Simulation summary

HSEsol, of the electrons alone, at long wavelengths run on samarium silver oxide (SmAgO2) (space group R-3m) finished: n_max − n_min = 0.072, n = 2.072
HSE06 run on calcium copper oxide (CaCu3O4) (space group Pm-3n), temperature: 300 (remark: without scattering by spins) finished: κL along the highest-κL direction (BTE, HSE06, 300 K) = 17.52 W m⁻¹ K⁻¹, κL,avg (300 K, isotopically pure, BTE, HSE06) = 17.92 W m⁻¹ K⁻¹, aa component of the lattice thermal conductivity tensor at room temperature (phonon Boltzmann equation, DFT-HSE06) = 17.52 W m⁻¹ K⁻¹, bb component of the lattice thermal conductivity tensor at room temperature (BTE with HSE06 force constants) = 17.52 W m⁻¹ K⁻¹, lattice part of the thermal conductivity parallel to c at room temperature (Boltzmann transport theory, HSE06 hybrid DFT) = 17.52 W m⁻¹ K⁻¹